Calculated properties

When WTa₂Nb₄ (C2/m) is calculated with r2SCAN meta-GGA, the ρ_calc is 12.32 g/cm^3, the average nearest-neighbor distance is 2.793 Å, the cell parameter a is 18.76 Å, the b lattice parameter is 4.646 Å, the c-axis lattice parameter is 2.853 Å and the conventional-cell β is 96.10 deg.
We ran rev-vdW-DF2 on TaGaOBr₂Cl₂ (P1) and found that its ρ_calc is 4.775 g/cm^3, its average nearest-neighbor distance is 2.404 Å, its cell parameter a is 6.707 Å, its b lattice parameter is 7.739 Å, its c-axis lattice parameter is 8.218 Å and its mean Cl NN distance is 2.401 Å.
We ran DFT (PBEsol) on LaY₃AgAu (I4/mmm) and found that its ρ_calc is 7.555 g/cm^3, its average nearest-neighbor distance is 3.149 Å, its cell parameter a is 5.044 Å, its c-axis lattice parameter is 24.55 Å, its average distance from Ag to its 8 nearest neighbors is 3.080 Å and its average distance from Au to its 8 nearest neighbors is 3.080 Å.
We ran DFT (PBEsol) on ZnCdO₄ (P2₁/c) and found that its ρ_calc is 6.090 g/cm^3, its average nearest-neighbor distance is 1.721 Å, its cell parameter a is 5.083 Å, its b lattice parameter is 5.092 Å, its c-axis lattice parameter is 5.095 Å and its conventional-cell β is 91.03 deg.
We ran r2SCAN+D3(BJ) on TaCr₂S₆ (P3̄1m) and found that its ρ_calc is 4.722 g/cm^3, its average nearest-neighbor distance is 2.387 Å, its cell parameter a is 5.846 Å, its c-axis lattice parameter is 5.671 Å, its average distance from Ta to its 6 nearest neighbors is 2.435 Å and its average distance from Cr to its 6 nearest neighbors is 2.381 Å.
We ran r2SCAN meta-GGA on TaNbZn₆ (Pmm2) and found that its ρ_calc is 8.943 g/cm^3, its average nearest-neighbor distance is 2.702 Å, its average distance from Ta to its 12 nearest neighbors is 2.841 Å and its average distance from Nb to its 12 nearest neighbors is 2.843 Å.
We ran r2SCAN meta-GGA on Na₃LiN₁₂ (C2/m) and found that its ρ_calc is 1.956 g/cm^3, its average nearest-neighbor distance is 1.480 Å, its cell parameter a is 10.16 Å, its b lattice parameter is 7.077 Å, its c-axis lattice parameter is 6.764 Å and its conventional-cell β is 121.6 deg.
We ran DFT (PBEsol) on Na2ZnCuF6 (Amm2) and found that its ρ_calc is 4.226 g/cm^3, its average nearest-neighbor distance is 2.076 Å, its cell parameter a is 14.85 Å, its b lattice parameter is 3.062 Å, its c-axis lattice parameter is 9.988 Å and its average distance from Cu to its 6 nearest neighbors is 2.023 Å.
When La2Au2CuPt3 (Cm) is calculated with r2SCAN meta-GGA, the ρ_calc is 13.37 g/cm^3, the average nearest-neighbor distance is 2.711 Å, the cell parameter a is 10.83 Å, the b lattice parameter is 4.348 Å, the c-axis lattice parameter is 6.963 Å and the conventional-cell β is 90.64 deg.
We ran r2SCAN meta-GGA on B₂Al₈P₂Sb₇As (Pm) and found that its ρ_calc is 4.124 g/cm^3, its average nearest-neighbor distance is 2.441 Å, its cell parameter a is 7.106 Å, its b lattice parameter is 4.103 Å, its c-axis lattice parameter is 17.10 Å and its conventional-cell β is 97.93 deg.
When LuScB₂O₆ (R3̄) is calculated with r2SCAN meta-GGA, the ρ_calc is 5.276 g/cm^3, the average nearest-neighbor distance is 1.538 Å, the cell parameter a is 4.838 Å, the c-axis lattice parameter is 15.72 Å, the average distance from Lu to its 6 nearest neighbors is 2.240 Å and the average distance from Sc to its 6 nearest neighbors is 2.121 Å.
We ran r2SCAN meta-GGA on MoWFe₄Pt₆ (I4/mmm) and found that its ρ_calc is 16.12 g/cm^3, its average nearest-neighbor distance is 2.704 Å, its cell parameter a is 3.864 Å, its c-axis lattice parameter is 23.10 Å, its average distance from Mo to its 12 nearest neighbors is 2.762 Å and its average distance from W to its 12 nearest neighbors is 2.762 Å.
We ran r2SCAN meta-GGA on Sr₂SnBiO₆ (Fm3̄m) and found that its ρ_calc is 6.694 g/cm^3, its average nearest-neighbor distance is 2.239 Å, its cell parameter a is 8.407 Å and its average distance from Sr to its 12 nearest neighbors is 2.973 Å.
We ran r2SCAN meta-GGA on Sc8Te9Se3 (Pm) and found that its ρ_calc is 5.665 g/cm^3, its average nearest-neighbor distance is 2.894 Å, its cell parameter a is 11.30 Å, its b lattice parameter is 3.998 Å, its c-axis lattice parameter is 11.32 Å and its conventional-cell β is 90.09 deg.
We ran r2SCAN meta-GGA on Ti₆SiC₂ (P6̄) and found that its ρ_calc is 4.867 g/cm^3, its average nearest-neighbor distance is 2.346 Å, its cell parameter a is 6.479 Å, its c-axis lattice parameter is 3.184 Å, its average distance from Si to its 9 nearest neighbors is 2.622 Å and its average distance from C to its 9 nearest neighbors is 2.399 Å.
We ran HSE06 hybrid DFT on KNaTa₂O₆ (P4/mmm) and found that its ρ_calc is 6.928 g/cm^3, its average nearest-neighbor distance is 2.145 Å, its cell parameter a is 5.607 Å, its c-axis lattice parameter is 3.964 Å and its average distance from Ta to its 6 nearest neighbors is 1.982 Å.
When Sc₆Bi₂SbSe₃ (C2/m) is calculated with r2SCAN meta-GGA, the ρ_calc is 6.207 g/cm^3, the average nearest-neighbor distance is 2.809 Å, the cell parameter a is 6.962 Å, the b lattice parameter is 12.06 Å, the c-axis lattice parameter is 7.061 Å and the conventional-cell β is 109.2 deg.
We ran r2SCAN meta-GGA on InGaSe2 (P4/mmm) and found that its ρ_calc is 6.179 g/cm^3, its average nearest-neighbor distance is 2.839 Å, its average distance from In to its 6 nearest neighbors is 2.844 Å and its average distance from Ga to its 6 nearest neighbors is 2.844 Å.
We ran r2SCAN meta-GGA on In₆Ga₂As₄Sb₃P (Fmm2) and found that its ρ_calc is 5.455 g/cm^3, its average nearest-neighbor distance is 2.605 Å, its cell parameter a is 8.667 Å, its b lattice parameter is 8.705 Å, its c-axis lattice parameter is 24.60 Å and its average distance from Sb to its 4 nearest neighbors is 2.746 Å.
When Zr₅NbBC₄ (C2/m) is calculated with r2SCAN meta-GGA, the ρ_calc is 6.502 g/cm^3, the average nearest-neighbor distance is 2.294 Å, the cell parameter a is 10.53 Å, the b lattice parameter is 4.690 Å, the c-axis lattice parameter is 6.628 Å and the conventional-cell β is 108.4 deg.
We ran HSE06 hybrid DFT on Ba₂SrSnTe₄ (Amm2) and found that its ρ_calc is 5.133 g/cm^3, its average nearest-neighbor distance is 3.282 Å, its cell parameter a is 13.63 Å, its b lattice parameter is 9.583 Å, its c-axis lattice parameter is 9.822 Å and its average distance from Ba to its 6 nearest neighbors is 3.447 Å.
When CuGa4 (P3121) is calculated with r2SCAN meta-GGA, the ρ_calc is 6.821 g/cm^3, the average nearest-neighbor distance is 2.506 Å, the cell parameter a is 5.991 Å, the c-axis lattice parameter is 8.045 Å and the average distance from Ga to its 8 nearest neighbors is 2.746 Å.
We ran HSE06 hybrid DFT on Na₂Lu₂S₃O (C2) (remark: doubtful: the cell's symmetry or starting geometry may have kept it from a lower structure) and found that its ρ_calc is 5.409 g/cm^3, its average nearest-neighbor distance is 2.506 Å, its average distance from O to its 5 nearest neighbors is 2.561 Å and its average distance from S to its 5 nearest neighbors is 2.684 Å.
When Mg₂CdSc₆In₃ (C2/m) is calculated with r2SCAN meta-GGA, the ρ_calc is 4.807 g/cm^3, the average nearest-neighbor distance is 3.104 Å, the cell parameter a is 10.67 Å, the b lattice parameter is 6.490 Å, the c-axis lattice parameter is 7.760 Å and the conventional-cell β is 94.53 deg.
We ran r2SCAN meta-GGA on W₃TeO₁₂ (R3̄) and found that its ρ_calc is 7.174 g/cm^3, its cell parameter a is 5.153 Å, its c-axis lattice parameter is 26.30 Å, its average distance from Te to its 6 nearest neighbors is 1.900 Å and its average distance from W to its 6 nearest neighbors is 1.905 Å.
We ran HSE06 hybrid DFT on K₃RbLi₄Te₄ (I4mm) and found that its ρ_calc is 3.347 g/cm^3, its average nearest-neighbor distance is 3.090 Å, its cell parameter a is 6.870 Å, its c-axis lattice parameter is 15.58 Å, its average distance from Rb to its 14 nearest neighbors is 3.849 Å and its average distance from K to its 14 nearest neighbors is 3.825 Å.
When Ta₆C₅ (C2/m) is calculated with r2SCAN meta-GGA, the ρ_calc is 14.45 g/cm^3, the average nearest-neighbor distance is 2.155 Å, the cell parameter a is 5.445 Å, the b lattice parameter is 9.443 Å, the c-axis lattice parameter is 5.439 Å and the conventional-cell β is 109.7 deg.
When BiMoN₃ (C2/c) is calculated with r2SCAN meta-GGA, the ρ_calc is 6.772 g/cm^3, the average nearest-neighbor distance is 1.908 Å, the cell parameter a is 11.17 Å, the b lattice parameter is 10.38 Å, the c-axis lattice parameter is 6.125 Å and the conventional-cell β is 106.7 deg.
When Y2Ni2Al3Ga (Cm) is calculated with r2SCAN meta-GGA, the ρ_calc is 5.266 g/cm^3, the average nearest-neighbor distance is 2.543 Å, the cell parameter a is 10.30 Å, the b lattice parameter is 4.022 Å, the c-axis lattice parameter is 6.789 Å and the conventional-cell β is 90.17 deg.
We ran r2SCAN meta-GGA on Hf2Zr2MoWIr2 (P-4m2) and found that its ρ_calc is 14.10 g/cm^3, its average nearest-neighbor distance is 2.843 Å, its average distance from Mo to its 8 nearest neighbors is 2.842 Å and its average distance from W to its 8 nearest neighbors is 2.848 Å.
When HfZr₅C₂P₂ (Amm2) is calculated with r2SCAN meta-GGA, the ρ_calc is 7.238 g/cm^3, the average nearest-neighbor distance is 2.363 Å, the cell parameter a is 8.623 Å, the b lattice parameter is 3.469 Å, the c-axis lattice parameter is 11.05 Å and the average distance from Zr to its 2 nearest neighbors is 2.320 Å.
When AlSiS3 (P-31m) is calculated with HSE06+D3, the ρ_calc is 2.534 g/cm^3, the average nearest-neighbor distance is 2.194 Å, the cell parameter a is 5.903 Å, the c-axis lattice parameter is 6.568 Å and the average distance from Al to its 6 nearest neighbors is 2.453 Å.